Simulation summary

Task: estimate the transition-state theory on optB88-vdW//r2SCAN+rVV10 result for HfI4 adsorbed on a full inhibitor layer of (dimethylamino)trimethylsilane (bound by SiMe3(NMe2) + H* → SiC3H9* + C2H7N; 2.8 per nm²) on OH-terminated amorphous SiO2 (4.1 OH nm⁻²) (1.45 nm² surface unit cell) (remark: not checked against measurements; one patch of a glass that a learned potential made; the slab has a lower form; with estimated vibrations).
Answer: log10 of the rate constant of molecular desorption in s⁻¹ (150 °C) 11.6 and log10 of the rate constant of molecular desorption in s⁻¹ (250 °C) 12.8

Task: estimate the PBEsol ΔSCF on r2SCAN+rVV10 geometries result for a surface In atom (bonded to 4 O, and to F of the adsorbate; 1.2 Å below the adsorbate-free surface's top heavy atom) beside intact adsorbed SiF4 on clean surface of InGaZnO4 in the amorphous phase (at a coverage of 0.86/nm²) (remark: its lab check passed, but had no case like this; one small patch, and a learned potential made the glass).
Answer: core-level In 3d5/2 binding-energy shift (relative to the substrate's own line) 0.52 eV

Task: estimate the ωB97M-V//r2SCAN+rVV10 result for Ta(NMe2)5 adsorbed on Si(100)-(2×1), with one H on each dimer atom (molecularly adsorbed at 0.85 per nm²) (remark: not checked against measurements).
Answer: adsorption energy (negative if bound) -0.97 eV

Task: estimate the r2SCAN+rVV10 result for the reaction NH2* + aniline → NHPh* + NH3 on aminated m-HfO2(001) with 3.8 bridging NH2/nm² and 3.8 bridging OH/nm² (1.06 nm² surface unit cell) (remark: the slab has a lower form).
Answer: H-N distance at the transition state (a bond that the reaction forms) 1.22 Å, Hf-N distance at the transition state (a bond that the reaction forms) 2.31 Å, N-H distance at the transition state (a bond that the reaction breaks) 1.40 Å, Hf-N distance at the transition state (a bond that the reaction breaks, shorter of two) 2.48 Å, Hf-N distance at the transition state (a bond that the reaction breaks, longer of two) 2.51 Å and lower bound on the transition state's imaginary frequency 828 cm-1

Task: estimate the rev-vdW-DF2 result for the reaction H2* + F* → HF* + H* on Mo(110) precovered with 8.0 O per nm² (1.12 nm² surface supercell) (remark: this method missed its lab check on clean surfaces' barriers; it binds differently on the clean surface; the clean surface's value is doubtful).
Answer: energy of the transition state less that on the clean surface, both relative to the gas 0.63 eV

Task: estimate the transition-state theory on rev-vdW-DF2//r2SCAN+rVV10 result for the reaction [C4H7O]* + HfI4 → I* + [C4H7O]HfI3* at a full inhibitor layer of butanal (bound by butanal → C4H7O* + ½ H2; 3.8 per nm²) on bare Ru(0001) (1.57 nm² cell, gas at 10 Pa) (remark: not checked against measurements; from a constrained structure, not a true saddle; the top may be a constrained point on the way into the layer; with estimated vibrations).
Answer: Arrhenius activation energy of the reaction from the adsorbed state (250 °C) 0.44 eV, log10 of the rate constant of the reaction from the adsorbed state in s⁻¹ (250 °C) 8.8, log10 of the reverse rate constant in s⁻¹ (250 °C) 0.2 and log10 of the forward rate per site in s⁻¹, ignoring the reverse reaction (250 °C) -0.9